unsupported (001) nanosheet comprising 8 cationic layers of t-Hf₀.₅Zr₀.₅O₂ (P42/nmc), indexed on a 3.6 × 3.6 × 5.2 Å cell, Hf and Zr in alternate planes, with 2 H2O taken up on each face per 26 Å² cell; LDA on r2SCAN+rVV10 geometries (remark: not checked against measurements); energy of the crystal that it was cut from relative to the bulk monoclinic (P21/c) phase: 84.5 meV per cation
CoAl (Pm-3m), Br trapped at a vacancy of Co, Br next to 8 Al and 6 Co, including the vacancy's formation, Br taken from HBr with release of H2, removed Co referred to the pure element; PBEsol on rescaled r2SCAN geometries (remark: not checked against measurements; run without spin, though r2SCAN would give the crystal moments); solution energy (without zero-point energy): 5.71 eV; solution energy (with zero-point energy from r2SCAN): 5.71 eV
amorphous In-Ga-Zn-O (In:Ga:Zn = 2:3:1), H atom (of a hydroxyl; nearest O at 0.978 and 2.08 Å; its O has Ga at 1.88 Å (which has 4 O), In at 2.22 Å (5 O)) at interstitial H (charge +1; as a hydroxyl; nearest metals Ga at 2.3 Å, Zn at 2.5 Å, In at 2.6 Å, Ga at 3.0 Å and In at 3.2 Å); HSE06 on r2SCAN geometries (remark: such values missed their lab check, which had only other elements; a learned potential made the glass); quadrupole coupling C_Q of ²H: 0.260 MHz; field-gradient asymmetry η: 0.10
beta-Ga2O3 (C2/m), Al on Ga's site next to Li on Ga's site, charge +1, spin 3/2, on the Ga site with 4 O at a mean 1.84 Å and the Ga site with 6 O at a mean 2.00 Å, about C1 symmetry, nucleus: O with 1 Al at 1.94 Å, 1 Li at 1.94 Å and 1 Ga at 2.05 Å, with the most spin; DFT-HSE06 (remark: the ground state is unsure); net p spin on the atom (in its PAW sphere): 0.719 electrons
amorphous In-Ga-Zn oxide (In:Ga:Zn = 1:2:1), O atom (bonded to 2 Ga and 1 Zn; 2.91 Å from the defect) at an O vacancy holding one H (charge +1; as H on metal; the missing O was bonded to 1 In and 2 Ga; nearest metals Ga at 1.8 Å, Ga at 2.2 Å, In at 3.3 Å, In at 3.4 Å and Ga at 3.5 Å); LAK on r2SCAN geometries (remark: such values missed their lab check; a learned potential made the glass); quadrupole coupling C_Q of ¹⁷O: 5.33 MHz
shorted capacitor of wurtzite Al0.67Sc0.33N (0001) on Mo(110) and under Ti-ended TiN(111), 8 cation planes thick, ordered alloy with zigzag chains of the rarer cation, bcc Mo and rock-salt TiN strained to fit the film, abrupt single-domain model, at the bottom electrode; RPBE on r2SCAN+rVV10 geometries (remark: the same calculation in r2SCAN+rVV10 missed its lab check; the top electrode is strained by up to 5.6%; includes any change in the interface's bonding); change in the electron barrier on polarization switching (pointing away from the electrode minus toward it): -0.32 eV
the fourth transition state in the aqueous cleavage of the Si-N bond of Si(NH2)2(OH)-NH2 (a cluster model of silicon nitride) by HF with H3PO4, 3 further explicit waters, etchant at 1 mol/L, its parts already together, associative path; at this point: Si-O forms; B3LYP-D4/C-PCM; Si-N distance (bond to the leaving group): 1.857 Å; magnitude of the imaginary frequency: 47 cm-1; Si-O distance (forming bond): 3.095 Å; angle between the forming bond and the bond to the leaving group: 68 degrees
first intermediate in the cleavage of the Ge–Si bond of the SiGe cluster model Ge(SiH₃)(OH)₂-SiH₃ by OH⁻ in water, 6 further explicit waters, etchant at 1 mol/L, associative path; at this point: adduct; B3LYP-D4/C-PCM; Ge-Si distance (bond to the leaving group): 2.401 Å
4H-silicon carbide, Be_{Si}–Fᵢ complex, 4H polytype, charge 0, spin 1/2, on the hexagonal site of Si, about Cs symmetry, nucleus: Be with 1 F at 1.52 Å and 2 C at 1.71 Å, part of the defect, 2.46 Å from the atom with the most spin; DFT-HSE06; isotropic ⁹Be hyperfine coupling a: 1.72 MHz; axial ⁹Be hyperfine coupling b (A∥ = a + 2b): -1.13 MHz; quadrupole coupling eQVzz/h of ⁹Be: -2.37 MHz; field-gradient asymmetry η: 0.60; net spin on the atom (in its Voronoi cell): 0.036 electrons; net s spin on the atom (in its PAW sphere): -0.001 electrons
aqueous [MoO(C6H5O7)(H2O)2], distorted octahedral, doublet, ligand bound by 1 alcohol O and 2 carboxyl O, protonated at carboxyl O; ligand, in any protonation state: citrate; B3LYP-D4/C-PCM with no outer waters; O-H bond length of the most positive H: 0.974 Å; zero-point energy: 450.6 kJ/mol; coordination number of Mo: 6
clean m-HfO₂(1̄11), C atom (bonded to H, 2 C and Zr; one of 5 alike) of intact adsorbed ZrCp(NMe2)3, coverage 0.76 per nm²; PBEsol ΔSCF on r2SCAN+rVV10 geometries (remark: not checked against measurements); core-level C 1s binding-energy shift (relative to C bonded to H, 2 C and Zr in gaseous ZrCp(NMe2)3): -0.06 eV
lone Zr ad-atom on Nb(110); r2SCAN+rVV10 (remark: this method missed its lab check on metal adatoms); adsorption energy from the free atom (negative if bound): -5.265 eV
reaction Pt(CH2CHCH2)2* → Pt(CH2CHCH2)(CH2CHCH)* + H* on Si-terminated PtSi(011) (axes b < a < c) precovered with 3.8 CH2CHCH2 per nm², 1.58 nm² cell; optB88-vdW//rev-vdW-DF2 (remark: the same calculation in rev-vdW-DF2 missed its lab check on clean surfaces' barriers; the layer rearranges into a higher form than its reference, and a lower one may exist; any barrier to entering the layer is left out); energy of the transition state relative to the gas-phase reactant: -1.04 eV
gallium phosphide (GaP) (F4̄3m), primary Ga recoil, bonded to 4 P, 144-atom cell at 0 K, kicked along [1 1 0.17], 28° from pointing at a bonded neighbour, on a line that passes 0.5 Å from the Ga atom 3.8 Å ahead; r2SCAN molecular dynamics (remark: not checked against measurements; the atoms were still rearranging at a trajectory's end; from the kinematics of one head-on collision with a free atom); minimum H ion energy to give the threshold recoil (for any lasting damage): 609 eV; minimum He ion energy to give the threshold recoil (for any lasting damage): 167 eV; minimum B ion energy to give the threshold recoil (for any lasting damage): 73.6 eV; minimum F ion energy to give the threshold recoil (for any lasting damage): 50.8 eV; minimum Ar ion energy to give the threshold recoil (for any lasting damage): 36.9 eV; minimum As ion energy to give the threshold recoil (for any lasting damage): 34.2 eV
GaN(0001) with F:Ga(top) = 3:4, ligand transfer F* + SiCl4 → Cl* + SiFCl3, which hands Cl to a top Ga atom (originally bonded to 3 N and 3 F), 1.40 nm² cell; rev-vdW-DF2//r2SCAN+rVV10 (remark: not checked against measurements; the polar slab has an unscreened field); adsorption energy before reaction (negative if bound): -0.67 eV; reaction energy (from the separated reactants to the separated products, in the surface's lowest form found): -0.95 eV
amorphous In-Zn oxide (In:Zn = 1:1), In atom (bonded to 6 O; 3.90 Å from the defect) at interstitial H (charge +1; as a hydroxyl; nearest metals Zn at 2.3 Å, Zn at 2.3 Å, Zn at 2.6 Å, In at 2.6 Å and In at 2.8 Å); DFT-r2SCAN (remark: such values missed their lab check, which had only other elements; a learned potential made the glass); quadrupole coupling C_Q of ¹¹⁵In: -115 MHz; field-gradient asymmetry η: 0.68
amorphous In-Ga-Zn oxide (In:Ga:Zn = 5:1:3), 8 Ga atoms, defect-free, quenched sample 5; DFT-r2SCAN (remark: not checked against measurements; a learned potential made the glass); standard deviation over atoms of the initial-state Ga 1s shift: 0.29 eV; lowest initial-state Ga 1s binding-energy shift (relative to their mean): -0.42 eV; highest initial-state Ga 1s binding-energy shift (relative to their mean): 0.48 eV
near-interfacial In DB backed by one O and two As in the HfO₂/InAs(001) heterostructure (In-terminated substrate), 0.3 Å into the InAs from interface 1, the upper cation-terminated (001) face of InAs against HfO2, total charge 0, reaction: In• + NH3 → In-NH2 + H; DFT-r2SCAN (remark: one path at one site in one model; the released atom ends up bonded, not free; the reactants have a lower arrangement; only H's modes are counted, with one too many at the saddle; not checked against measurements); zero-point correction to the forward barrier (with hydrogen): -0.211 eV; zero-point correction to the forward barrier (with deuterium): -0.149 eV; zero-point correction to the reverse barrier (with hydrogen): -0.038 eV; zero-point correction to the reverse barrier (with deuterium): -0.027 eV; zero-point correction to the reaction energy (with hydrogen): -0.173 eV; zero-point correction to the reaction energy (with deuterium): -0.122 eV
TiN(111), with a full layer of O in the places of the next N, one impact of a neutral 25 eV Ar atom, incident along the normal, on a line that passes 0.46 Å from O 0.9 Å above the top and 1.34 Å from Ti at the top, slab at 0 K, depths below the host's highest atom, negative above it; r2SCAN molecular dynamics (remark: one trajectory, not a mean); depth of the projectile (at 68.5 fs): -1.50 Å; depth of the projectile (at 93.5 fs): -2.13 Å; depth of the projectile (at 113.1 fs): -2.76 Å; depth of the projectile (at 132.7 fs): -3.43 Å; depth of the projectile (at 151 fs): -4.09 Å; depth of the projectile (at 169.3 fs): -4.77 Å
amorphous In-Ga oxide (In:Ga = 2:1), In atom (bonded to 5 O; 3.68 Å from the defect) at an O vacancy holding one H (charge +1; as H on metal; the missing O was bonded to 2 In and 1 Ga; nearest metals In at 1.9 Å, Ga at 2.0 Å, In at 2.5 Å, In at 3.4 Å and In at 3.4 Å); HSE06 on r2SCAN geometries (remark: such values missed their lab check, which had only other elements; a learned potential made the glass); quadrupole coupling C_Q of ¹¹⁵In: -196 MHz
magnesium oxide (MgO), point defect Zr_{Mg}, charge +1, 1 unpaired electron, no free-carrier scattering, 1e20 defects/cm³; PBEsol (partly with r2SCAN force constants) + T-matrix and Boltzmann transport (remark: the same calculation in r2SCAN missed its lab check on dopants that give free carriers; the defect's scattering is probably a little low; leaves out scattering by the defect's spin or reorientation; sensitive to a small gap between the defect's levels); mean phonon-defect scattering rate from the force-constant change alone (2 THz): 0.48 ns⁻¹; mean phonon-defect scattering rate from the force-constant change alone (3 THz): 2.5 ns⁻¹; mean phonon-defect scattering rate from the force-constant change alone (4 THz): 8.0 ns⁻¹; mean phonon-defect scattering rate from the force-constant change alone (6 THz): 28 ns⁻¹; mean phonon-defect scattering rate from the force-constant change alone (8 THz): 74 ns⁻¹; mean phonon-defect scattering rate from the force-constant change alone (12 THz): 170 ns⁻¹
α-alumina (R3̄c), Hf_{Al}–Si_{Al} complex, charge -1, spin 1/2, about C3 symmetry, nucleus: Al with 6 O at 1.85 to 1.98 Å, 4.69 Å from the atom with the most spin, mean of 3 alike; r2SCAN on HSE06 geometries (remark: this charge is never the stable one; the isotropic part lacks core polarization); isotropic ²⁷Al hyperfine coupling a: 8.63 MHz; axial ²⁷Al hyperfine coupling b (A∥ = a + 2b): 0.47 MHz
amorphous In-Ga-Zn-O (In:Ga:Zn = 5:1:6), hydroxyl's O at an O vacancy holding two H (charge +2); DFT-r2SCAN (remark: such values missed their lab check; a learned potential made the glass; some sites include a lasting rearrangement of the glass); size of the quadrupole coupling C_Q of ¹⁷O (mean over 7 sites): 4.43 MHz; size of the quadrupole coupling C_Q of ¹⁷O (lowest of 7 sites): 2.70 MHz; size of the quadrupole coupling C_Q of ¹⁷O (highest of 7 sites): 6.27 MHz; scatter (1σ) of the size of the quadrupole coupling C_Q of ¹⁷O (over 7 sites): 1.39 MHz
zinc oxide (ZnO), Li_{Zn}–N_{O} complex, charge -1, spin 1/2, about C3v symmetry, nucleus: Zn with 4 O at 1.97 to 2.00 Å, 2.99 Å from the atom with the most spin; r2SCAN on HSE06 geometries (remark: the isotropic part lacks core polarization); isotropic ⁶⁷Zn hyperfine coupling a: -4.50 MHz; axial ⁶⁷Zn hyperfine coupling b (A∥ = a + 2b): 0.30 MHz
amorphous In-Ga-Zn oxide (In:Ga:Zn = 2:1:3), Zn atom (bonded to 4 O; to 5 O without the defect; 3.86 Å from the defect) at an O vacancy holding one H (charge -1; as H on metal; the missing O was bonded to 3 In and 1 Zn; nearest metals In at 2.0 Å, In at 2.1 Å, Zn at 2.4 Å, Zn at 3.2 Å and Zn at 3.2 Å); DFT-r2SCAN (remark: not checked against measurements; a learned potential made the glass; it may ionize in a larger cell; metals trap two of the electrons, and in HSE06 such forms are almost never as stable as charge +1; includes a lasting rearrangement of the glass; without the cell's charged background, about 0.2 eV higher per unit of positive charge; with the core hole its sign may differ); initial-state Zn 1s binding-energy shift (relative to its element's mean in the defect-free film): -0.18 eV; initial-state Zn 1s binding-energy shift (relative to the same atom without the defect): 0.06 eV
tetragonal (P42/nmc) HfO2 with Ba on 6.25% of the cation sites and compensating vacancies on 3.12% of the O sites, clamped to the polar phase's (111) plane at 0% biaxial strain, in its own lowest orientation, one quasi-random Hf30Ba2O62 cell; DFT-PBEsol (remark: the same calculation in r2SCAN+rVV10 missed its lab check; the tetragonal cell is distorted, and is tetragonal only on average); mean static permittivity (at fixed strain): 29.7; static permittivity normal to the film (at fixed strain, with its fourfold axis at about 55° to the film's normal): 29.9; lowest principal static permittivity (at fixed strain): 24.3; middle principal static permittivity (at fixed strain): 30.3; highest principal static permittivity (at fixed strain): 34.5
copper dialuminide (CuAl₂) (I4/mcm), Ru_Cu-N_i pair, θ phase structure, 96-site supercell, 3.22 Å apart, sharing 2 host neighbours, N beside 4 Al; DFT-r2SCAN (remark: not checked against measurements); binding energy (positive if they attract): -0.133 eV
reaction MoCp(CO)2(NO)* + O* → Mo(cyclo[CCHCHCHCH])(CO)2(NO)* + OH* on Mo(110) precovered with 11.4 O per nm², 1.75 nm² cell; rev-vdW-DF2 (remark: the layer has a lower arrangement that the search missed; the layer rearranges into a higher form than its reference, and a lower one may exist); C-H distance in the transition state (breaking bond): 1.45 Å; H-O distance in the transition state (forming bond): 1.12 Å; magnitude of the transition state's imaginary frequency (rigid slab): 764 cm-1; net Bader charge on the adsorbate in the transition state: -1.74 e; zero-point correction to the forward barrier: -0.12 eV
Ga–P bond cleavage in Ga(OH)₂(H₂O)-PH₂ (a cluster model of GaP) by H₃PO₄ in aqueous solution, 2 further explicit waters, etchant at 1 mol/L, a path on which the metal first binds the new group; LC-ωPBE-D3(BJ)/SMD//B3LYP-D4 (remark: this method missed its lab check; the metal has fewer neighbors than in many solids, so may react far more easily than its film; the metal may hold too few waters; ωB97M-V's barriers on metals are below measured ones); Gibbs energy barrier at 25 °C (largest rise from the reactants or any minimum reached first): 51.6 kJ/mol; log10 of the Eyring rate per bond in s⁻¹ (25 °C, 1 mol/L of etchant): 3.7
(CH₃)₃CNH₂ on Pt(111); optB88-vdW//rev-vdW-DF2 (remark: the same calculation in rev-vdW-DF2 missed its lab check); adsorption energy (negative if bound): -1.61 eV; formation energy (against CH4(g), NH3(g) and H2(g)): 0.99 eV
an O vacancy near the interface of HfO2 on GaAs(110), 2.0 Å into the amorphous HfO2 from interface 1, the upper (110) face of GaAs against HfO2, at a site bonded to 3 Hf; DFT-HSE06 (remark: one site in one model; this method missed its lab check); effective correlation energy U (charge 0): 1.00 eV; effective correlation energy U (charge -1): -0.68 eV
iridium (Ir) (Fm3̄m), F-O pair (both atoms off-center substitutionals on Ir sites), 108-site supercell, 2.28 Å apart, on lattice sites 2.72 Å apart, sharing no host neighbours, F beside 2 Ir, O beside 3 Ir; DFT-r2SCAN; change in the relaxation volume on pairing: 1.2 Å³; largest displacement of a host atom: 0.14 Å; Bader charge of F: -0.60 e; shortest F-Ir distance: 2.05 Å; displacement of F off the lattice site: 1.19 Å; Bader charge of O: -0.78 e